1. Ta2N (P-3m1), randomly placed Si atoms on Ta sites, 6.1 per 100 lattice sites, or 9% of the Ta sites, atoms at rest, averaged over directions: PBEsol + Kubo-Greenwood (remark: not checked against measurements; many defects may have changed form on relaxing; a cell changed shape, which a film might not allow) residual electrical resistivity 64.8 μΩ-cm, concentration-normalised residual resistivity of the defects 11 μΩ cm per % of sites
2. clean AlN(11-20), reaction Be (adatom) + Al (top layer) → Be (top layer) + Al (adatom) (an adatom's exchange into the top layer), 1.07 nm² cell: RPBE//r2SCAN+rVV10 (remark: not checked against measurements) energy of the products relative to the reactants -0.65 eV